compound  space group  theory  Drude plasma frequency [eV]  rms Fermi velocity ⟨v_F²⟩^(1/2) [×10⁵ m/s]  ρ0 × λ [×10⁻¹⁶ Ω m²]  minimum plasma frequency [eV]  maximum plasma energy ħω_p [eV]  ρ × λ (best axis) [×10⁻¹⁶ Ω m²]
TiW  P21/m  r²SCAN  4.02  2.69  9.21  3.48  4.87  6.40
Ni4La2Ge3Sb  P4mm  r²SCAN  4.22  4.26  13.2  3.89  4.80  11.8